formula	symmetry	system	measured	theory	result
Mg₃Cd₃S₂Te₄	#1	Se incorporated on the Te sublattice (SeTe) (site 3 of 4), 1 in 12	-	r2SCAN	calculated max. energy gap near EF 1.677 eV; calculated HOMO-LUMO energy gap ΔEHL 1.677 eV
VMoF6	R-3	neutral Mo vacancy, 32-atom cell	-	r2SCANh	calculated max. energy gap near EF 1.509 eV; calculated HOMO-LUMO energy gap ΔEHL 1.509 eV; cell spin magnetic moment 14 Bohr magnetons; largest local spin magnetic moment μ_spin 1.974 Bohr magnetons
perovskite strontium hafnium sulfide	-	Pb incorporated on the Sr sublattice (PbSr), 1 in 8	-	AM05	calculated max. energy gap near EF 1.401 eV; calculated HOMO-LUMO energy gap ΔEHL 1.401 eV
In2Ga3P5	C2	Cd substituting for Ga (site 2 of 2), 11.1% Cd	Ga0.6In0.4P (alloy, F-43m): band gap = 1.85 eV (approximate, 30-35 nm film made by In ion implantation into GaP(111) and annealing)	HSE06	calculated max. energy gap near EF 1.896 eV; calculated HOMO-LUMO energy gap ΔEHL 0.000 eV